{"compound": "gas-phase reaction Al(C2H5)Cl2 → Al(CH2)Cl2 + CH3", "method": "a collision-limit estimate on ωB97M-V//PBE0-D3(BJ) with Lindemann falloff", "remark": "not checked against measurements", "upper-limit log10 k (k in s⁻¹) at 300 °C with 100 Pa of N2 as bath gas": -13.4}
{"compound": "the gas-phase reaction Ta(N(CH3)2)5 → Ta(N(CH3)2)4 + N(CH3)2", "method": "a collision-limit estimate on r²SCAN-D4//PBE0-D3(BJ) with Lindemann falloff", "remark": "not checked against measurements", "upper-limit log10 k (k in s⁻¹) at 300 °C with 100 Pa of N2 as bath gas": -3.6}
{"compound": "the gas-phase reaction CH3C(CH3)C(CH3)CH3 → CH3C(CH3)CCH3 + CH3", "method": "a collision-limit estimate on PBE0-D3(BJ) with Lindemann falloff", "remark": "not checked against measurements", "upper-limit log10 k (k in s⁻¹) at 300 °C with 100 Pa of N2 as bath gas": -16.3}
{"compound": "the gas-phase reaction CH2CHCHCH2 → CH2CHCCH2 + H", "method": "a collision-limit estimate on ωB97M-V//PBE0-D3(BJ) with Lindemann falloff", "remark": "not checked against measurements", "upper-limit log10 k (k in s⁻¹) at 300 °C with 100 Pa of N2 as bath gas": -20.2}
{"compound": "gas-phase reaction CH3CH(CH3)NCH2 → CH3CHCH3 + CH2N", "method": "a collision-limit estimate on ωB97M(2)//PBE0-D3(BJ) with Lindemann falloff", "remark": "not checked against measurements", "upper-limit log10 k (k in s⁻¹) at 300 °C with 100 Pa of N2 as bath gas": -8.7}
{"compound": "gas-phase reaction CH3CH(CH3)NCCHNC(CH3)CH3 → CH3C(CH3)NCH + CH3CH(CH3)NC", "method": "a collision-limit estimate on PBE0-D3(BJ) with Lindemann falloff", "remark": "not checked against measurements", "upper-limit log10 k (k in s⁻¹) at 300 °C with 100 Pa of N2 as bath gas": 0.8}
{"compound": "gas-phase reaction Al(Me-amd)(C2H5)2 → Al(Me-amd)(C2H5)(CH2) + CH3", "system": "Me-amd: N,N'-dimethylacetamidinate", "method": "a collision-limit estimate on r²SCAN-D4//PBE0-D3(BJ) with Lindemann falloff", "remark": "not checked against measurements", "upper-limit log10 k (k in s⁻¹) at 300 °C with 100 Pa of N2 as bath gas": -9.3}
{"compound": "gas-phase reaction Ru(MeCp)2 → Ru(cyclo[C(CH2)CHCHCHCH])(MeCp) + H", "method": "a collision-limit estimate on PBE0-D3(BJ) with Lindemann falloff", "remark": "not checked against measurements", "upper-limit log10 k (k in s⁻¹) at 300 °C with 100 Pa of N2 as bath gas": -16.9}
{"compound": "gas-phase reaction SiH2Cl2 → SiH2Cl + Cl", "method": "a collision-limit estimate on r²SCAN-D4//PBE0-D3(BJ) with Lindemann falloff", "remark": "not checked against measurements", "upper-limit log10 k (k in s⁻¹) at 300 °C with 100 Pa of N2 as bath gas": -25.8}
{"compound": "gas-phase reaction AlH(CH3)Br → AlH(CH3) + Br", "method": "a collision-limit estimate on r²SCAN-D4//PBE0-D3(BJ) with Lindemann falloff", "remark": "not checked against measurements", "upper-limit log10 k (k in s⁻¹) at 300 °C with 100 Pa of N2 as bath gas": -23.0}
{"compound": "gas-phase reaction MoOCl2 → MoOCl + Cl", "method": "a collision-limit estimate on ωB97M-V//PBE0-D3(BJ) with Lindemann falloff", "remark": "not checked against measurements", "upper-limit log10 k (k in s⁻¹) at 300 °C with 100 Pa of N2 as bath gas": -25.4}
{"compound": "the gas-phase reaction cyclo[CH(SiCl3)CHCHCHCH] → cyclo[C(SiCl3)CHCHCHCH] + H", "method": "a collision-limit estimate on ωB97M-V//PBE0-D3(BJ) with Lindemann falloff", "remark": "not checked against measurements", "upper-limit log10 k (k in s⁻¹) at 300 °C with 100 Pa of N2 as bath gas": -14.2}
{"compound": "gas-phase reaction Si(CH3)3(OH) → Si(CH2)(CH3)2(OH) + H", "method": "a collision-limit estimate on PBE0-D3(BJ) with Lindemann falloff", "remark": "not checked against measurements", "upper-limit log10 k (k in s⁻¹) at 300 °C with 100 Pa of N2 as bath gas": -20.2}
{"compound": "gas-phase reaction AlH3(N(CH3)3) → AlH3 + N(CH3)3", "method": "a collision-limit estimate on CCSD(T)//PBE0-D3(BJ) with Lindemann falloff", "remark": "not checked against measurements", "upper-limit log10 k (k in s⁻¹) at 300 °C with 100 Pa of N2 as bath gas": 4.1}
{"compound": "gas-phase reaction Al(acac)Cl2 → Al(acac)Cl + Cl", "system": "acac: acetylacetonate", "method": "a collision-limit estimate on CCSD(T)//PBE0-D3(BJ) with Lindemann falloff", "remark": "not checked against measurements", "upper-limit log10 k (k in s⁻¹) at 300 °C with 100 Pa of N2 as bath gas": -29.3}
{"compound": "gas-phase reaction AlHCl2 → AlHCl + Cl", "method": "a collision-limit estimate on ωB97M-V//PBE0-D3(BJ) with Lindemann falloff", "remark": "not checked against measurements", "upper-limit log10 k (k in s⁻¹) at 300 °C with 100 Pa of N2 as bath gas": -32.1}